First-principles data

Within PBEsol, tetragonal W₂B (space group I4/mcm) is found to have a density of states within about 0.4 eV of the Fermi level of 0.542 states/eV per atom. Within PBEsol, L12 TiCo₃ is found to have a density of states within about 0.4 eV of the Fermi level of 1.253 states/eV per atom, a spin polarisation near the Fermi level of -42.43 % and a largest spin moment on one atom of 0.947 μB. Within MVS, orthorhombic Co₈NiPd (space group Pmmm) (1:1 superlattice) is found to have a density of states within about 0.4 eV of the Fermi level of 0.964 states/eV per atom, a spin polarisation near the Fermi level of -73.31 % and a largest spin moment on one atom of 1.940 μB. Within optB88-vdW, Sc2SbS (space group R-3m) is found to have a density of states within about 0.4 eV of the Fermi level of 0.482 states/eV per atom. trigonal Hf₂Sn₂S₂Se₅Te (space group P3m1) (2:2 superlattice) was studied in rev-vdW-DF2, where its density of states within about 0.4 eV of the Fermi level equals 0.150 states/eV per atom. Within PBEsol, BaSrMg2Co2Ga4 (space group P4/mmm) (2 + 2 superlattice) is found to have a density of states within about 0.4 eV of the Fermi level of 0.549 states/eV per atom. Within HSE12, orthorhombic Fe₃Co (space group Pmmn) is found to have a density of states within about 0.4 eV of the Fermi level of 0.322 states/eV per atom, a spin polarisation near the Fermi level of -42.00 % and a largest spin moment on one atom of 2.989 μB. Within PBEsol, hexagonal HfTe₂ (space group P6₃mc) is found to have a density of states within about 0.4 eV of the Fermi level of 0.312 states/eV per atom. Within r²SCAN, rhombohedral Sc₄SbAsS₂ (space group R3̄m) (1:1 superlattice) is found to have a density of states within about 0.4 eV of the Fermi level of 0.418 states/eV per atom. Within AM05, tetragonal Sc₃TiNi₂ (space group P4/mmm) is found to have a density of states within about 0.4 eV of the Fermi level of 1.042 states/eV per atom. tetragonal Ba₂ScBiN₆ (space group P4/mmm) (1:1 superlattice) was studied in r2SCAN+SOC, where its density of states within about 0.4 eV of the Fermi level equals 1.000 states/eV per atom. Within rMS-RPBEl, CrB-type YGe is found to have a density of states within about 0.4 eV of the Fermi level of 0.502 states/eV per atom. trigonal Pt₂Al₃ (space group P3̄m1) was studied in PBEsol, where its density of states within about 0.4 eV of the Fermi level equals 0.184 states/eV per atom. rhombohedral Po₃P₂ (space group R3̄m) was studied in LDA (remark: doubtful), where its density of states within about 0.4 eV of the Fermi level equals 0.314 states/eV per atom. rhombohedral CdSc₂O (space group R3̄m) was studied in HISS, where its density of states within about 0.4 eV of the Fermi level equals 0.416 states/eV per atom. Within MS2, orthorhombic Y₂MnRh₂ (space group Immm) is found to have a density of states within about 0.4 eV of the Fermi level of 0.677 states/eV per atom, a spin polarisation near the Fermi level of -14.74 % and a largest spin moment on one atom of 3.919 μB. hexagonal ZrVPt₄Ga₂ (space group P6̄m2) (1:1 superlattice) was studied in PBEsol, where its density of states within about 0.4 eV of the Fermi level equals 0.524 states/eV per atom, its shear modulus (Hill average) equals 53.71 GPa, its Young's modulus (Hill average) equals 148.2 GPa, its highest zone-centre vibration of the computed cell equals 238.5 cm⁻¹, its Poisson's ratio (Hill average) equals 0.380 and its longitudinal speed of sound in a polycrystal equals 4.498 km/s. orthorhombic HfZrTiAlN (space group Pmma) (2:2 superlattice) was studied in HISS, where its density of states within about 0.4 eV of the Fermi level equals 0.371 states/eV per atom. tetragonal YPdAsP (space group P4/nmm) was studied in MS1, where its density of states within about 0.4 eV of the Fermi level equals 0.658 states/eV per atom. orthorhombic HfMn₂AsP (space group Pmmn) (2:2 superlattice) was studied in OFR2, where its density of states within about 0.4 eV of the Fermi level equals 0.788 states/eV per atom. Within HSE06, Ca2Rh2SiGeN2 (space group P4mm) (1 + 1 superlattice) is found to have a density of states within about 0.4 eV of the Fermi level of 0.143 states/eV per atom. Within WC, tetragonal Ti₂Ni (space group I4/mmm) is found to have a density of states within about 0.4 eV of the Fermi level of 0.897 states/eV per atom. tetragonal RhCo₄ (space group I4/m) was studied in SOGGA, where its density of states within about 0.4 eV of the Fermi level equals 1.312 states/eV per atom, its spin polarisation near the Fermi level equals -38.64 % and its largest spin moment on one atom equals 1.717 μB. Within vdW-DF2, Pd3Cu2Sb (space group Cmmm) is found to have a density of states within about 0.4 eV of the Fermi level of 0.357 states/eV per atom.